Calculated properties

[DD-RSH-CAM] Ba₂MgC₆O₆N₆ [R3̄, no. 148], Mg monovacancy (remark: further charges may be stable): transition level ε(−/2−) measured from the VBM = 1.74 eV, transition level ε(−/2−) measured down from the CBM = 5.61 eV
[r2SCAN] Ba₂AgMoO₆ (110) [C2/m, no. 12], terminated by half a plane of Ag over BaO₂: work function Φ = 3.95 eV
[HSE06] Cs₃ZnH₅ [I4/mcm, no. 140], Mg replacing Zn: transition level ε(2+/0) measured from the VBM = 0.75 eV, transition level ε(2+/0) measured down from the CBM = 2.95 eV
[r2SCAN with HSE06 band edges] La(CN2)Cl [P21/m], Mg on La's site (remark: further charges may be stable): N_unpaired (q = 0) = 1, N_unpaired (q = -1) = 0.00
[r2SCAN] Cu2Hg0.25Mn0.75SnS4 [I-42m], random alloy: mean first-shell distance R for Hg–S pairs = 2.55 angstrom, mean first-shell distance R for Mn–S pairs = 2.42 angstrom
[HSE06] KCuZrS3 [Cmcm], Cu vacancy: transition level ε(0/−) measured from the VBM = 0.01 eV, transition level ε(0/−) measured down from the CBM = 1.48 eV
[r2SCAN] K₂HgO₂ (001) [I4/mmm, no. 139], terminated by K over O, from the bulk band edges: conduction band minimum below the vacuum level = 0.68 eV
[r2SCAN with HSE06 band edges] aragonite CaCO3 [Pnma], N on O's site, site 8d at 0.09 0.03 0.82, in the growth that favours it most (remark: further charges may be stable): defect formation energy at mid-gap = 2.35 eV